First-principles data

At the ωB97M-V/SMD//B3LYP-D4 level, the intermediate in the aqueous cleavage of the B-O bond of B(OH)2-OSi(OH)3 (a cluster model of borosilicate glass) by HF2⁻ (4 further explicit waters, etchant at 1 mol/L, associative path; at this point: adduct) shows a B-O Wiberg bond order (bond to the leaving group) of 0.76, an intrinsic atomic orbital charge on the central B of 0.93 e, an intrinsic atomic orbital charge on the leaving O of -0.91 e and a B-F Wiberg bond order (new bond) of 0.68.
According to ωB97M-V/SMD//B3LYP-D4, the second intermediate in the aqueous cleavage of the B-O bond of B(OH)F-OSi(OH)3 (a cluster model of borosilicate glass) by water (helped by NH3) (3 further explicit waters, etchant at 1 mol/L, associative path; at this point: adduct) has a B-O Wiberg bond order (bond to the leaving group) of 0.78, an intrinsic atomic orbital charge on the central B of 0.94 e and an intrinsic atomic orbital charge on the leaving O of -0.91 e.